formula & space group & case & experimental value & functional & remark & result \\
\hline
orthorhombic MnFe2Al3 & Cmmm & - & - & HSE06 hybrid DFT & doubtful: the cells may be in different spin or electronic states, so their differences needn't come from the stated change & density of states within about 0.4 eV of the Fermi level 0.274 states/eV per atom; spin polarisation near the Fermi level -7.89 %; largest spin moment on one atom 3.776 μB \\
ScAl2 & P63/mmc & - & - & HSE06 hybrid DFT & - & density of states within about 0.4 eV of the Fermi level 0.468 states/eV per atom \\
VW2N3 & P-62c & - & - & r2SCAN meta-GGA & - & density of states within about 0.4 eV of the Fermi level 0.523 states/eV per atom; shear modulus (Hill average) 236.3 GPa; Young's modulus (Hill average) 589.6 GPa; highest zone-centre vibration of the computed cell 641.9 cm⁻¹; Poisson's ratio (Hill average) 0.248; longitudinal speed of sound in a polycrystal 7.321 km/s \\
tetragonal Ca10CuAg & I4/mmm & - & - & rev-vdW-DF2 & - & density of states within about 0.4 eV of the Fermi level 1.090 states/eV per atom \\
MgZn3Zr4Rh4 & I4mm & -0.8% uniaxial strain along [001] & - & HSE12s & - & density of states within about 0.4 eV of the Fermi level 0.486 states/eV per atom; energy relative to the unstrained cell 0.367 meV/atom; uniaxial stress, positive in tension -1.002 GPa \\
tetragonal Mn3GaN & P-4m2 & constrained to the Mn3AgN lattice & unstrained Mn3GaN (cubic, Pm-3m): ordered moment = 2.34 μB (for Mn, 4.2 K) & r2SCAN meta-GGA & - & density of states within about 0.4 eV of the Fermi level 0.496 states/eV per atom; highest zone-centre vibration of the computed cell 579.8 cm⁻¹; largest spin moment on one atom 3.469 μB \\
C16 Zr2Ni & I4/mcm & - & - & AM05 & - & density of states within about 0.4 eV of the Fermi level 1.165 states/eV per atom \\
SrAg3Al2 & P6/mmm & - & - & r2SCAN meta-GGA & doubtful & density of states within about 0.4 eV of the Fermi level 0.411 states/eV per atom \\